Computed values

* GeMnTe4Tl2 (I-42m, No. 121): r2SCAN+rVV10 ΔHf -0.34 eV/atom
* BaCoMnP2 (P4/nmm, No. 129): DFT-r2SCAN ΔHf -0.94 eV/atom
* H2MoRu5 (Cm, No. 8): DFT-PBE ΔHf 0.00 eV/atom
* LiO4RbW (I-4, No. 82): DFT-HSE06 ΔHf -2.26 eV/atom